First-principles data

We ran r2SCAN+rVV10 on W5/W(110) (without surface reaction) (remark: this method missed its lab check) and found that its energy of the heaped or upright form less the flat-lying form is 1.80 eV.
We ran r2SCAN+rVV10 on the band of the wag of SbH2 bonded to Ge (one mode per cell) at the reacting site after the step SbH3(g) → SbH2* + H* (at the two atoms of one dimer (bare Ge and bare Ge)) on Si(001)-(2×1):H surface (termination intact outside the sites involved) (computational cell 2.4 nm² in area) (remark: the product may have lower forms) and found that its ω_harm is 505 cm⁻¹ and its harmonic vibrational frequency upon H-to-D isotopic substitution is 363 cm⁻¹.
When the reaction cyclo[CH2CH2CH2CH2CHCH]* → cyclo[CH2CH2CH2CHCHCH]* + H* on Si-terminated C54-TiSi2(111) is calculated with harmonic transition-state theory on rev-vdW-DF2 (remark: this method missed its lab check on barriers), the decadic logarithm of the forward rate coefficient in s⁻¹ at 200 °C is 4.2, the decadic logarithm of the forward rate coefficient in s⁻¹ at 300 °C is 5.9, the decadic logarithm of the forward rate coefficient in s⁻¹ at 400 °C is 7.1, the log10 of the backward rate constant in site⁻¹ s⁻¹ at 300 °C and unit coverages is 7.7 and the log10 of the reaction probability per incident gas molecule at 300 °C is -5.1.
When wurtzite GaN with Nd on 33.3% of the cation sites (stress-free, one quasi-random Ga32Nd16N48 cell) is calculated with LDA (remark: not checked against measurements), the a-axis lattice constant is 3.391 Å and the cell length c is 5.386 Å.
When an O atom (neighbours Ga at 1.92 Å (which has 4 O), Zn at 1.97 Å (4 O), Zn at 1.99 Å (4 O), Zn at 2.05 Å (4 O); 2.48 Å from the defect) at an O vacancy (charge +2; the missing O was bonded to 1 In and 3 Zn; nearest metals Zn at 2.0 Å, Zn at 2.0 Å, Zn at 2.3 Å, In at 2.4 Å and In at 3.3 Å) in amorphous oxide with a metal composition of In:Ga:Zn = 1:1:2 is calculated with LAK on r2SCAN geometries (remark: such values missed their lab check; a learned potential made the glass; includes a lasting rearrangement of the glass), the ¹⁷O C_Q is 2.01 MHz and the quadrupolar asymmetry is 0.86.
When polar orthorhombic (Pca21) ZrO2 with Zn on 3.12% of the cation sites and compensating vacancies on 1.56% of the O sites ((111) film, -2% epitaxial strain, one Zr31ZnO63 SQS supercell) is calculated with LDA (remark: not checked against measurements), the ε_r^S (static, mean) is 24.3, the static relative permittivity ε_r along the film normal at constant strain is 25.2, the tr(ε_∞)/3 is 5.46, the static dielectric tensor component ε_11 at fixed strain, with 1 along the long axis a is 20.2, the static relative permittivity ε_r along the b axis at constant strain is 24.9 and the low-frequency dielectric constant along [001], the polar axis, at constant strain is 27.8.
When an O atom (of a hydroxyl; neighbours Ga at 1.96 Å (which has 4 O), Zn at 2.16 Å (4 O), Ga at 2.17 Å (5 O); H at 0.984 Å; 0.98 Å from the defect) at interstitial H (charge -1; as a hydroxyl; nearest metals Zn at 2.3 Å, Ga at 2.3 Å, Ga at 2.5 Å, Ga at 2.6 Å and Zn at 2.9 Å) in amorphous InGaZnO4 is calculated with HSE06 on r2SCAN geometries (remark: such values missed their lab check; a learned potential made the glass; it may ionize in a larger cell; metals trap two of the electrons, and in HSE06 such forms are almost never as stable as charge +1; the sign means little, as η is near 1), the ¹⁷O C_Q is -4.26 MHz and the quadrupolar asymmetry is 0.92.
When the etch step (*O)3Hf(OH) + HCl(g) → (*O)3HfCl + H2O(g) (HCl replacing OH; Hf in place of the reacting Si atom) on α-cristobalite SiO2(101) with 4.9 single silanols per nm² (1.63 nm² cell) is calculated with RPBE//r2SCAN+rVV10 (remark: r2SCAN+rVV10 missed its lab check on barriers; a higher saddle may lie on the way; the saddle covers only a later part of the step), the activation energy E_a referenced to the path's starting point is 0.40 eV, the ΔE‡ measured from the separated reactants is -0.56 eV and the ΔE_overall (maximum of later-state minus earlier-state energy, incl. desorption) is 0.53 eV.
We ran r2SCAN ΔSCF on r2SCAN+rVV10 geometries on clean amorphous HfO2 (remark: its lab check passed, but had no case like this; one small patch, and a learned potential made the glass) and found that its binding energy E_b of the 1s level of interior oxygen approximately 5 Å deep (with respect to the vacuum level, aligned to one measured peak) is 535.61 eV.
When a layer of adsorbed CH3O on the Al-terminated γ-TiAl(110) slab (slab area 1.37 × 10⁻¹⁴ cm² per cell) is calculated with r2SCAN+rVV10//rev-vdW-DF2 (remark: not checked against measurements; the surface itself rearranges; at best metastable in rev-vdW-DF2; may be far too high, as forms that rebuild the surface were set aside; the slab's lower magnetic state isn't used), the average formation energy ΔE_form per adsorbed species at 11.7 adsorbates/nm², with gaseous CH4, H2O and H2 as references is 0.13 eV and the average formation energy ΔE_form per adsorbed species at 13.1 adsorbates/nm², with gaseous CH4, H2O and H2 as references is 0.35 eV.
When orthorhombic AuTe2Cl (space group Cmcm, No. 63) (relaxed using the r2SCAN functional, a the shortest axis and b the longest) is calculated with r²SCAN (remark: without dispersion, so weakly bound layers or chains may lie too far apart; its Fermi surface is small, so slight doping could change this greatly), the Fermi velocity averaged over the Fermi surface is 4.96 ×10⁵ m/s.
When a free-standing 0.62 nm thick (111) film of Cu (space group Fm-3m) (3 atomic layers, 300 K, current along [10-1]) is calculated with r²SCAN (remark: not checked against measurements), the ballistic Landauer conductance per width is 10.4 G₀/nm, the G_ballistic/A is 1.30 ×10¹⁵ S/m², the Sharvin conductance per unit area relative to the bulk value is 1.11 and the bulk-normalized conductivity (CRTA, same τ as bulk) is 1.04.
We ran CCSD(T)//ωB97X-D3(BJ) on gaseous V(OH) (name: hydroxovanadium) (remark: not checked against measurements) and found that its vertical ionization potential is 6.93 eV, its adiabatic IE is 6.78 eV, its vertical electron affinity is 0.82 eV, its EA_adiab is 0.86 eV and its E(neutral) − E(anion) at the anion's equilibrium geometry is 0.89 eV.
We ran transition-state theory on rev-vdW-DF2//r2SCAN+rVV10 on Mo(CO)6 adsorbed on a full inhibitor layer of acetylacetone (enol) (bound by Hacac → C5H7O2* + ½ H2; 3.3 per nm²), less one molecule per cell, on Mo (110), bare (1.54 nm² of surface per supercell) (remark: not checked against measurements; with estimated vibrations) and found that its log10[k_des,mol (s⁻¹)] at 150 °C is 12.8.
We ran r²SCAN on Cl at the coincidence boundary between Mo (110) and Ru (0001) (one solute per 1.05 nm² of interface, lattice-matched at 15:16 surface cells with a 24.7° twist, mismatch strain of 3% and 0.9% taken up by Ru) (remark: this method missed its lab check; an idealized interface, with no sites tried inside the Ru) and found that its Δ(2γ_int) per solute atom in the Rice-Wang model, solute on the Mo fracture surface (negative = embrittling) is -4.92 eV and its change in the Griffith work of interfacial separation due to the solute (solute on the Mo fracture surface) is -0.75 J m⁻².
When N_O in amorphous In-Ga oxide (In:Ga = 1:5) (O site, d(O–Ga) = 1.89, 1.93, 2.06, 2.28 Å in the pristine structure) is calculated with HISS (remark: a learned potential made the glass; not checked against measurements, and a related check on crystals missed; one site in one model; includes a lasting rearrangement of the glass), the (1+/1−) thermodynamic transition level below the conduction band edge is 1.88 eV and the (1+/1−) thermodynamic transition level above the valence band edge is 2.29 eV.
When Br-adsorbed Al(111) (θ = 10.9 Br/nm², initially adsorbate-free surface) (periodic surface cell, 0.83 nm² in area) is calculated with r2SCAN+rVV10 (remark: a rebuilt layer, which a real surface needn't reach; from a provisional projection), the average ICOHP of the Br-Al bonds for added Br coordinated to 1 Al is -6.60 eV and the ICOBI_avg (Br–Al) for added Br with 1 Br–Al bonds is 0.93.
We ran HISS on hydrogen interstitial (H_i) in amorphous In-Zn oxide with In:Zn = 1:2 (sample-averaged) (remark: a learned potential made the glass; not checked against measurements; some of its traps are shallow in r2SCAN, and may ionise in a larger cell) and found that its depth of the thermodynamic transition level ε(+1/-1) below the CBM, using the most stable site for each charge is -0.47 eV.
We ran B2GP-PLYP-D3(BJ)//ωB97X-D3(BJ) on the gas-phase dissociative ionization e⁻ + CoMe2 → CoMe⁺ + CH3 + 2 e⁻ (remark: not checked against measurements) and found that its thermodynamic threshold energy at 0 K is 9.59 eV.
When SiMe3(OEt) adsorbed on hydroxylated monoclinic ZrO2(-111), with 4.5 bridging OH per nm² (coverage 0.75 × 10¹⁴ cm⁻², molecular state) is calculated with r2SCAN+rVV10 (remark: a bond of the surface opens), the d_min(O_ads-Zr_surf) is 2.50 Å, the O-H(surf)···O hydrogen bond length (shortest, H···O) is 2.04 Å, the largest adsorption-induced change in Si-O bond length is 0.057 Å and the largest adsorption-induced change in C-O bond length is 0.039 Å.
We ran r2SCAN+rVV10 on a loss peak (mostly the wag of NH2 bonded to two Si) in the infrared difference spectrum (after less before, reacting groups only, field normal to the surface, 20 cm-1 line width) of the step N-MoF5* + NH3 → N-MoF4(NH2)* + HF (earlier: MoF6 binds at N-H and loses F as HF; one surface proton had also moved) on (0001) face of beta-Si3N4 carrying 6.0 NH2 sites and 6.0 NH sites per nm² (computational cell 1.5 nm² in area) (remark: not checked against measurements; the product may have lower forms) and found that its integrated IR intensity of a single line as high as the loss peak, per cell is 15 km/mol.
We ran transition-state theory on optB88-vdW//r2SCAN+rVV10 on the reaction HfCp(NMe2)3 → C11H22HfN3* + H* (by C-H scission; HfCp(NMe2)3 = (cyclopentadienyl)tris(dimethylamido)hafnium) at a full inhibitor layer of butylamine (bound by BuNH2 → C4H10N* + ½ H2; 2.5 per nm²), less one molecule per cell, on bare Ru(0001) (1.57 nm² cell, gas at 10 Pa) (remark: not checked against measurements; an unconfirmed saddle; with estimated vibrations) and found that its Arrhenius activation energy of the reaction from the adsorbed state at 250 °C is 0.67 eV, its decadic logarithm of the rate coefficient in s⁻¹ for reaction out of the adsorbed state at 250 °C is 6.6, its decadic logarithm of the reverse reaction rate constant, k in s⁻¹, at 250 °C is 7.0 and its log10 of the reaction probability per impingement at T = 250 °C is 0.0.
When gaseous NbH5 (name: niobium pentahydride) is calculated with r2SCAN-D4//ωB97X-D3(BJ) (remark: not checked against measurements), the vertical ionization potential is 10.90 eV, the IE_ad (rearranged cation structure) is 7.87 eV, the vertical electron affinity is 1.41 eV, the EA_adiab is 1.70 eV and the E(neutral) − E(anion) at the anion's equilibrium geometry is 1.90 eV.
We ran PBE0-D3(BJ)//ωB97X-D3(BJ) on the reactant-complex minimum on the gas-phase potential energy surface for SiCl(CH3)3 + Si(O)(OSiH3)3 → SiCl(CH2)(CH3)2 + Si(OH)(OSiH3)3 (doublet; second reactant: a molecular model of a non-bridging oxygen, which is an Si-O radical; surface modeled: silica) (remark: not checked against measurements) and found that its enthalpy minus the summed enthalpies of the isolated reactants, all at 298 K is -28.1 kJ mol⁻¹.